[PET-OMat-S (machine-learned potential)] Zr₂RuGe₂ (space group P4/mbm, No. 127): ΔEf = -0.8 eV/atom
[PBEsol] Fe₃Se₂ (space group Cmcm, No. 63): ΔEf = 0.0 eV/atom
[PBEsol] VSnO₄ (space group Pmn2₁, No. 31): ΔEf = -2.0 eV/atom
[PBEsol] SbAlO₃ (space group R3m, No. 160): ΔEf = -2.2 eV/atom
[SevenNet-0 (machine-learned potential)] Mg₃PtAg₂ (space group P4/mmm, No. 123): ΔEf = -0.5 eV/atom
[r2SCAN+rVV10] Zr₄NiPd₃Bi₄ (space group Fmm2, No. 42): ΔEf = -0.5 eV/atom
[LDA] Ti₂Cu₇ (space group Fmmm, No. 69) (remark: doubtful: it includes the strain energy of another functional's geometry): ΔEf = -0.1 eV/atom
[SOGGA] SrMgF₄ (space group Cmcm, No. 63) (remark: doubtful: it includes the strain energy of another functional's geometry): ΔEf = -3.6 eV/atom
[r2SCAN+D3(BJ)] Hf₂NbTe₆ (space group P3̄1m, No. 162), P3̄1m-ordered, unlike-pair fraction 33%: ΔEf = -0.8 eV/atom
[revTPSS] ZrTaNi2Si4 (space group P4mm) (remark: doubtful: it includes the strain energy of another functional's geometry): ΔEf = -0.7 eV/atom
[LDA] C₃₄H₂₄Se₂ (space group C2/c, No. 15) (remark: doubtful: it includes the strain energy of another functional's geometry): ΔEf = 0.1 eV/atom
[AM05] Sn4S2SeTe (space group R3m) (remark: doubtful: it includes the strain energy of another functional's geometry): ΔEf = -0.4 eV/atom
[r2SCAN] Cs₂MgSi (space group Cmcm, No. 63) (remark: doubtful: it includes the strain energy of another functional's geometry): ΔEf = 0.0 eV/atom
[rVV10] C₁₂H₄P₂Se₂ (space group P1̄, No. 2): ΔEf = 0.3 eV/atom
[r2SCAN+D3(BJ)] Sn2V2SSe7 (space group P3m1): ΔEf = -0.4 eV/atom
[PBEsol] WNi4Al3 (space group I4/mmm): ΔEf = -0.4 eV/atom